Simulation summary

Crystal & Space group & Case & Theory & Remark & Result \\
\hline
YNiO3 & Pbcm & - & DFT-r2SCAN & - & cell volume per atom 12.3 Å^3/atom \\
ZnAlNOF6 & Pnma & - & r²SCAN+rVV10 & - & cell volume per atom 11.6 Å^3/atom \\
Dy6O12Te & R-3 & - & DFT-r2SCAN & - & heat of formation -3.43 eV atom⁻¹ \\
PaOsSb3 & Pbcm & - & DFT-r2SCAN & - & heat of formation -0.34 eV atom⁻¹ \\
NaNbO2 & P63/mmc & - & HSE06, of the electrons alone, at long wavelengths & - & birefringence magnitude 1.336; optical index n 2.754 \\
Ag2Se4SiSr & I222 & gap: G0W0, wavelength: 248, period: 100, width: 30, height: 150 & r²SCAN with the gap of G0W0@r²SCAN, with independent particles & - & refractive index n of the film at 248 nm 3.06; imaginary refractive index k of the film at 248 nm 1.45 \\
Li2PdSi & P42/mmc & (100) face & DFT-r2SCAN & - & E_surf 0.82 J/m2 \\
isoferroplatinum (FePt3) & - & double counting: fixed, bands: r2scan, kelvin: 600 & r²SCAN+DMFT at 600 K with a fixed double counting & with mostly assumed scattering & paramagnetic PF (DMFT, 600 K) 4.3 μW/(cm K²); paramagnetic DMFT electronic thermal conductivity at 600 K 36.3 W/mK \\
BiMg3Sm & P4/nmm & - & DFT-PBEsol & - & cell volume per atom 25.1 Å^3/atom \\
defect pyrochlore CsO6W2 & - & - & r²SCAN+rVV10 & - & net spin moment 0.11 μ_B/atom \\
Mo2O7Tm2 & P1 & - & r²SCAN+U & - & absolute ratio of negative- to positive-Grüneisen mode contributions to thermal expansion at 300 K, calculated with r²SCAN+U 36 %; fully quasiharmonic direction-averaged coefficient of linear thermal expansion at 300 K (r²SCAN+U) 3.1 ppm/°C \\
Ni2PtRh2 & I4/mmm & - & DFT-r2SCAN & - & cell volume per atom 12.9 Å^3/atom \\
Sb2Te3 (antimony tritelluride) & C2/m & (401) face & r²SCAN+rVV10 & - & E_surf 0.24 J/m2 \\
InScTe3 & Cmc21 & - & r²SCAN+rVV10 & - & rigidity modulus 14 GPa; Young's modulus E 36 GPa \\
ScZr3Ru4 & R-3m & - & DFT-r2SCAN & - & density 8.78 g/cc; energy relative to competing phases -3 meV atom⁻¹; D(E_F) 0.26 per eV per atom \\
Ca3F14H4O12Tm12 & P-3m1 & - & DFT-HSE06 & 4f levels left out & calculated E_g^dir 4.56 eV; calculated fundamental gap including spin–orbit effects 2.43 eV \\